Simulation summary

Ag₃Pt in Pm3̄m, No. 221 | HSE06 (remark: doubtful) | density of states within about 0.4 eV of the Fermi level 0.227 states/eV per atom